Calculated properties

Crystal  Symmetry  System  Theory  EA [eV]
(010) B1 H2 Mn2 Na1 O11 Si3 surface  #2  O termination above 2 O, from the bulk band edges  r²SCAN+U  1.99